At the r2SCAN+rVV10//rev-vdW-DF2 level, H adatom on Ir(211) already carrying 5.5 O atoms/nm² (1.09 nm² cell) (remark: the same calculation in rev-vdW-DF2 missed its lab check on clean surfaces) shows a H2(g)-referenced formation energy of -0.55 eV and a shift in adsorption energy vs. the clean surface (positive if weaker) of 0.36 eV.

According to optB88-vdW//rev-vdW-DF2, COOH adsorbed on Ru(10-15) precovered with 2.4 Me-amd per nm² (1.69 nm² cell, Me-amd: N,N'-dimethylacetamidinate) (remark: the same calculation in rev-vdW-DF2 missed its lab check on clean surfaces) has a formation energy referenced to gas-phase H2O, CH4 and H2 of 0.64 eV.

According to optB88-vdW//rev-vdW-DF2, CH2OH adsorbed on Rh(211) precovered with hexafluoroacetylacetonate at 1.7 per nm² (1.78 nm² cell, hfac: hexafluoroacetylacetonate) (remark: the same calculation in rev-vdW-DF2 missed its lab check on clean surfaces; the layer has a lower arrangement that the search missed; the search may have missed a lower arrangement of the layer) has a formation energy referenced to gas-phase CH4, H2O and H2 of 0.35 eV.